Computed values

* tetragonal CoCu3NiPt [No. 99]: PBEsol volume 11.8 Å³/atom
* monoclinic AgAu3Ge [No. 15]: LDA (remark: doubtful: it includes the strain energy of another functional's geometry) ΔEf 0.01 eV per atom
* rhombohedral Co4RhS8V [No. 160]: PBEsol+DMFT long-time d-shell moment in the paramagnet (maximum over sites) 0.816 μ_B, largest instantaneous d-electron local moment 1.797 μ_B, m*/m_band 1.536
* D022 TaAl3 [I4/mmm]: WC electronic density of states near the Fermi level (within about 0.2 eV) 0.170 states/eV per atom, mean Fermi velocity ⟨vF⟩ 3.242 10⁵ m/s
* trigonal S6Se4Sn3V2 [No. 156]: LDA spin polarisation near the Fermi level 68.02 %, largest atomic spin magnetic moment 1.250 μ_B
* tetragonal CoPt2W [No. 123]: PBEsol (remark: not the ground state) element-resolved orbital moment for the most magnetic element 0.034 μ_B
* rhombohedral O12PbSnSr8 [No. 148]: HSE06 calculated energy band gap 3.75 eV
* rhombohedral Al2BGa2P5 [No. 160], R3m-ordered, unlike-pair fraction 14%: GFN1-xTB (tight binding) (remark: doubtful: it includes the strain energy of another functional's geometry) E_rel (reference: R3m ordering, 43% unlike pairs) 15.02 meV per atom
* Mo5Ag3 [Cmm2]: optB86b-vdW calculated energy band gap 0.00 eV
* monoclinic Mo2S3Se3Ta [No. 8]: mBEEF electronic density of states near the Fermi level (within about 0.2 eV) 0.209 states/eV per atom
* orthorhombic La3Li2Sn2 [No. 71], (001) in-plane biaxial strain of +1.2%: PBEsol volume 28.6 Å³/atom
* orthorhombic Al2CoNbRu2 [No. 51]: PBEsol volume 13.5 Å³/atom
* monoclinic CGeSi8 [No. 8]: PBEsol R at 589 nm 39.69 %, index of refraction at 589 nm 4.375, extinction coefficient k at 589 nm 0.352, index of refraction at 193 nm 1.088, extinction coefficient k at 193 nm 2.782
* monoclinic C9H9ClO3 [No. 4], pressure: 2 GPa: r2SCAN hole effective mass (harmonic mean over directions) 2.042 m_e
* Y6Cu6InGe2 [C2/m], at 15 GPa: r2SCAN first-shell Ge bond distance (max.) 2.566 Å, relative change in volume ΔV/V0 -13.19 %
* MoRh3Co2 [P-6m2]: PBEsol ΔEf 0.00 eV per atom